Task: estimate the r2SCAN meta-GGA result for C15 YbRh2.
Answer: formation energy -0.6 eV/atom